{"compound": "Y₃Zr₂N₄ (yttrium zirconium nitride)", "space_group": "P3̄m1", "system": "neutral nitrogen vacancy (V_N) (site 2 of 2), pure-element reservoirs, 36-atom supercell", "method": "GGA-PBEsol", "defect formation energy [eV]": 3.86}
{"compound": "Mo₃TiSe₂Te₆", "space_group": "P3m1", "system": "substitutional antimony on the molybdenum site (Sb_Mo) (site 2 of 3), 11.1% Sb doping", "method": "rev-vdW-DF2", "average DOS within approximately ±0.4 eV of the Fermi level [states/eV per atom]": 0.470}
{"compound": "Ta₃VS₁₀ (tantalum vanadium sulfide)", "space_group": "Pm", "method": "HSE06+D3", "atomic volume [Å^3/atom]": 28.1}
{"compound": "Cd₂AlBiO₆ (cadmium aluminum bismuth oxide)", "space_group": "R3", "system": "neutral cadmium vacancy (V_Cd) (site 1 of 2), supercell of 40 atoms", "method": "HSE06", "calculated widest gap in the density of states around EF [eV]": 1.482, "calculated gap between the highest occupied and lowest unoccupied levels [eV]": 0.276, "total magnetic moment per cell [Bohr magnetons]": 2, "largest on-site spin moment [Bohr magnetons]": 0.342}